DFT results

Within ωB97M-V/C-PCM//B3LYP-D4, the aqueous cleavage of the Si-O bond of Si(SiH3)3-OH (a cluster model of silicon) by HF2⁻ (3 further explicit waters, etchant at 1 mol/L, associative path) (remark: this method missed its lab check; in ωB97M-V/SMD it lies below a neighboring minimum, so is no barrier from that side) is found to have a relative Gibbs energy of TS2 (Si-O cleavage and H transfer, 25 °C, separated reactants = 0) of 41.3 kJ/mol.
the aqueous reaction HF + H15FSi10 (SMILES F[Si]12[SiH2][SiH]3[SiH2][SiH]([SiH2][SiH]([SiH2]3)[SiH2]1)[SiH2]2) → H16F2Si10 (SMILES F[Si]1(F)[SiH2][SiH]2[SiH2][SiH]([SiH3])[SiH2][SiH]([SiH2]2)[SiH2]1) (undissociated molecules at 1 mol/L in pure water, no explicit solvent) was studied in r2SCAN-D4/SMD//B3LYP-D4 (remark: checked against only a few measurements; the continuum hydrates HF too weakly), where its Gibbs free energy of reaction at 25 °C equals -85.0 kJ/mol.
Within HSE06 on r2SCAN geometries, an O atom (bonded to 2 Ga and 1 Zn; to 1 In, 1 Ga and 1 Zn without the defect; 2.47 Å from the defect) at an O vacancy holding one H (charge -1; as H on metal; the missing O was bonded to 1 In, 1 Ga and 1 Zn; nearest metals Zn at 1.6 Å, In at 2.0 Å, Ga at 2.5 Å, Zn at 3.1 Å and Zn at 3.5 Å) in InGaZnO$_4$ (amorphous, quench rate = 270 K/ps) (remark: such values missed their lab check; a learned potential made the glass; it may ionize in a larger cell; metals trap two of the electrons, and in HSE06 such forms are almost never as stable as charge +1; includes a lasting rearrangement of the glass) is found to have a nuclear quadrupole coupling constant C_Q of ¹⁷O of 5.34 MHz.
Within rev-vdW-DF2, cyclo[CCCHCHCH] adsorbed on Co/Si-terminated CoSi(100) is found to have a net Bader charge of the adsorbate of -1.69 e, a work function change upon adsorption at one adsorbate per 1.17 nm² of -0.25 eV and a highest-frequency harmonic mode of the adsorbate of 3112 cm^-1.
The Ta–vacancy pair moving on the Cu sublattice in Cu (path: the lowest for long-range travel) was studied in RPBE (remark: a rival form or path lies close; the same calculation in PBEsol missed its lab check), where its ΔV$_m$ (> 0 if the migration barrier rises under compression) equals -0.5 Å^3, its biaxial strain sensitivity of the activation energy for migration, (111) plane, tension positive, signed minimum over orientations equals -27 meV/%, its strain derivative of the migration barrier for biaxial strain in the (111) plane (tensile positive), maximum over orientations equals 37 meV/%, its min. dE_m/dε over orientations (uniaxial stress ∥ [100], tensile ε > 0) equals -66 meV/% and its highest change in migration barrier per unit tensile strain over all orientations, uniaxial stress along [100] equals 34 meV/%.
The reaction GeH3* + H* → GeH2* + H2(g) (elimination from an adsorbed fragment; the group's H leaves with the other site's H) at two neighbouring atoms of a step's edge (Si-GeH3 and Si-H) on otherwise H-covered Si(001)-2×1 with unrebonded SB steps (4.73 nm² cell) was studied in rev-vdW-DF2//r2SCAN+rVV10 (remark: not checked against measurements), where its reaction energy to the separated products at the best site found equals 0.88 eV.
Within r2SCAN+rVV10//rev-vdW-DF2, Mo(NH$_2$)F$_4$* dissociation to Mo(NH)F$_4$* and H* on the Mo/N termination of β-Mo$_2$N(001) (remark: the same calculation in rev-vdW-DF2 missed its lab check; may include the slab's own magnetism) is found to have a transition-state energy relative to the adsorbed reactant of 1.59 eV.
Within transition-state theory on rev-vdW-DF2//r2SCAN+rVV10, the reaction N-H* + HfCpCl3 → N-Hf(C5H5)Cl2* + HCl (HfCpCl3 = trichloro(cyclopentadienyl)hafnium) on AlN(0001) slab in which three of every four top aluminum atoms carry NH$_2$ and the fourth carries NH$_3$ (1.00 nm² cell, gas at 10 Pa) (remark: this method missed its lab check on sticking probabilities; the adsorbed by-product has given its proton to another atom; the polar slab has an unscreened field) is found to have a log10 k$_r$ (reverse reaction, k$_r$ in s⁻¹) at 250 °C of 9.3.
Within HSE06, oxygen vacancy (V_O) in amorphous indium gallium zinc oxide with In:Ga:Zn = 4:1:1 (174-atom sample no. 2, Fermi level at the conduction band minimum, against ½O2) (remark: a learned potential made the glass; not checked against measurements; corrected for the glass's own relaxation) is found to have a formation energy E^f[X^q] of the lowest-energy site, q = +2 of 1.77 eV.
Within r2SCAN+rVV10, perovskite SrTiO$_3$ with 2 Ga substituting for Ti and 1 O vacancy per 8 formula units (lowest arrangement found, stress-free, space group Pmm2) (remark: not checked against measurements; its symmetry isn't settled) is found to have an O-projected weight of the valence band edge of 0.99 and a Ti character of the CBM of 0.95.
An O atom (bonded to 2 Ga and 1 Zn; 2.77 Å from the defect) at an O vacancy (charge 0; the missing O was bonded to 3 Ga; nearest metals Ga at 1.5 Å, Ga at 1.9 Å, Ga at 2.5 Å, Ga at 3.1 Å and Ga at 3.5 Å) in amorphous oxide of Ga and Zn in the atomic ratio 5:1 was studied in HSE06 on r2SCAN geometries (remark: such values missed their lab check; a learned potential made the glass), where its nuclear quadrupole coupling constant C_Q of ¹⁷O equals -5.01 MHz.
An O vacancy (charge +1; the missing O was bonded to 1 In and 3 Zn; nearest metals Zn at 1.3 Å, Zn at 1.7 Å, Zn at 2.3 Å, In at 2.6 Å and Zn at 3.3 Å) in amorphous oxide of In and Zn in the atomic ratio 1:5 was studied in r²SCAN (remark: not checked against measurements; a learned potential made the glass; it may ionize in a larger cell; this form is never the stable one in HSE06), where its RMS field spread σ$_B$ of the whole In, Ga and H EPR hyperfine pattern about its center of gravity equals 10.7 mT, its RMS field spread σ$_B$ of the whole In, Ga and H EPR hyperfine pattern about its center of gravity (largest single-nucleus contribution excluded) equals 4.1 mT and its fractional spin participation ratio in a supercell of approximately 150 atoms equals 0.079.
Within scalar-relativistic CCSD(T), a pair of neutral Sc and Kr atoms in vacuum (lowest electronic state found, head-on collision, by centre-of-mass energy) (remark: not checked against measurements) is found to have a minimum approach distance at an energy of 1 eV of 2.425 Å, a minimum approach distance at an energy of 3 eV of 2.083 Å, a minimum approach distance at an energy of 10 eV of 1.735 Å, a minimum approach distance at an energy of 30 eV of 1.418 Å, a minimum approach distance at an energy of 100 eV of 1.081 Å and a minimum approach distance at an energy of 300 eV of 0.809 Å.
Within LAK on r2SCAN geometries, a Zn atom (neighbours O at 1.96, 2.09, 2.22 and 2.29 Å; H at 1.68 Å; nearest metal Zn at 2.70 Å; 1.68 Å from the defect) at interstitial H (charge -1; as H on metal; nearest metals Zn at 1.7 Å, Zn at 1.8 Å, Zn at 1.9 Å, In at 3.3 Å and In at 3.3 Å) in amorphous In-Ga-Zn oxide (In:Ga:Zn = 5:1:3) (remark: such values missed their lab check; a learned potential made the glass; usually not the lowest form at this charge) is found to have a ⁶⁷Zn NQCC (C_Q) of 33.2 MHz and a quadrupolar asymmetry parameter η$_Q$ of 0.64.
Ti on Hf's site next to interstitial O in monoclinic HfO2 (P21/c) (in its lowest form at each charge) was studied in HSE06 (remark: not checked against measurements), where its algebraically smallest eigenvalue of P$_{ij}$, the elastic dipole tensor, in the 0 charge state (positive if the crystal expands) equals -7.9 eV, its middle principal value of the elastic dipole tensor P$_{ij}$ at q = 0 (positive = expands the crystal) equals -3.0 eV and its largest principal value of the elastic dipole tensor in charge state 0 (positive for lattice expansion) equals -1.0 eV.
The etch step *Ga + *OH + HCl(g) + H2O(g) → *Ga-Cl + H2O(g) + H2O(g) (HCl turning OH into H2O, with H2O as the proton's relay) on GaN(10$\bar{1}$0) facet whose top Ga atoms each carry one OH and whose top N atoms each carry one H (0.99 nm² cell) was studied in r2SCAN+rVV10, where its Ga-Cl distance at the transition state (a bond that the reaction forms) equals 2.36 Å, its O-H distance at the transition state (a bond that the reaction forms, shorter of two) equals 0.97 Å, its O-H distance at the transition state (a bond that the reaction forms, longer of two) equals 0.98 Å, its scissile Cl–H bond length in the transition structure equals 2.28 Å, its scissile O–H bond length in the transition structure equals 1.77 Å and its scissile O–Ga bond length in the transition structure equals 2.55 Å.
acid hydrolysis of the Si–O bond in the SiO$_2$ cluster model Si(OH)$_3$-OSi(OH)$_3$ by aqueous H$_3$O⁺ (4 further explicit waters, etchant at 1 mol/L, associative path) was studied in LC-ωPBE-D3(BJ)/SMD//B3LYP-D4 (remark: this method missed its lab check; probably too high, as the hydronium must stay beside the bond), where its Gibbs free energy of the reactant complex relative to the separated reactants at 25 °C equals 12.6 kJ/mol, its Gibbs free energy of the first transition state (Si-O bond formation) relative to the separated reactants at 25 °C equals 70.2 kJ/mol, its free-energy difference at 25 °C (first intermediate, an adduct, minus separated reactants) equals 62.0 kJ/mol, its ΔG of the second intermediate vs. separated reactants (adduct, 25 °C) equals 73.2 kJ/mol, its G(INT3, adduct) − G(separated reactants) at 25 °C equals 82.8 kJ/mol and its G(TS4) − G(separated reactants) for Si-O cleavage at 25 °C equals 85.5 kJ/mol.
the gas-phase silylation Ti(N(CH3)2)3Cp + Si2H6 → Ti(N(CH3)2)2(SiH3)Cp + SiH3N(CH3)2 was studied in transition-state theory with Eckart tunneling on r2SCAN-D4//ωB97X-D3(BJ) (remark: not checked against measurements), where its log10 of the bimolecular rate constant in cm³/(molecule·s) at 100 °C (high-pressure limit) equals -36.2, its log10 of the bimolecular rate constant in cm³/(molecule·s) at 200 °C (high-pressure limit) equals -32.3, its log10 of the bimolecular rate constant in cm³/(molecule·s) at 300 °C (high-pressure limit) equals -29.8 and its log10 of the bimolecular rate constant in cm³/(molecule·s) at 400 °C (high-pressure limit) equals -27.9.
a single molybdenum adatom on Co(0001) whose surface layer is a quarter Au was studied in RPBE (remark: not checked against measurements; functionals disagree on its spin; the added element's arrangement is assumed), where its adatom migration barrier for hopping in the most favourable direction equals 0.934 eV and its energy barrier for the exchange mechanism with a surface atom equals 1.105 eV.
the gas-phase dissociation SiMe2(OMe)⁻ → SiMe2⁻ + OCH3 was studied in ωB97M-V//ωB97X-D3(BJ) (remark: not checked against measurements), where its energy change on dissociation at 0 K equals 4.30 eV.
Cr on Si's site in beta-Si3N4 (P63/m) (net spin 2 μB at charge 0 and 3 μB at charge -1) was studied in HSE06 (remark: such energies were too low in their lab check), where its vertical PL energy, conduction band electron captured by the defect at q = 0 equals 2.34 eV, its vertical excitation energy from the defect level to the CBM, initial charge state -1 equals 4.08 eV, its vertical PL energy, valence band hole captured by the defect at q = -1 equals 1.68 eV and its vertical photoionization energy for hole emission from charge state 0 equals 3.42 eV.
Within r2SCAN+rVV10, Hf(MeCp)2Me(OMe) adsorbed on TiN(111), with a full layer of O in the places of the next N, and H on one O in three (coverage 0.62 per nm², intact) (remark: an idealized termination) is found to have a minimum H-bond length, surface O-H···O (H···acceptor distance) of 1.66 Å, a largest Hf-O bond length change upon adsorption of 0.081 Å, a largest Hf-C bond length change upon adsorption of -0.047 Å and a largest C-O bond length change upon adsorption of 0.036 Å.
Within r2SCAN+rVV10 on rescaled rev-vdW-DF2 geometries, a single Al dopant replacing a host atom 2.2 Å under the Ta(110) surface (remark: the same calculation in rev-vdW-DF2 missed its lab check on pure metals) is found to have an Al-for-Ta substitution energy vs. solid aluminum and tantalum of -0.18 eV and a segregation energy ΔE$_{seg}$ referenced to a like site 4.6 Å beneath the surface (negative values favour this site) of 0.26 eV.
Within optB88-vdW//rev-vdW-DF2, an adlayer of SiH on Mo(110) (1.12 nm² cell) is found to have a mean formation energy per adsorbate at 0.9 per nm², against SiH$_4$(g) and H$_2$(g) of -1.39 eV, a mean formation energy per adsorbate at 2.7 per nm², against SiH$_4$(g) and H$_2$(g) of -1.43 eV, a mean formation energy per adsorbate at 5.3 per nm², against SiH$_4$(g) and H$_2$(g) of -1.42 eV, a mean formation energy per adsorbate at 8.0 per nm², against SiH$_4$(g) and H$_2$(g) of -1.39 eV, a mean formation energy per adsorbate at 10.7 per nm², against SiH$_4$(g) and H$_2$(g) of -1.27 eV and a mean formation energy per adsorbate at 12.5 per nm², against SiH$_4$(g) and H$_2$(g) of -1.10 eV.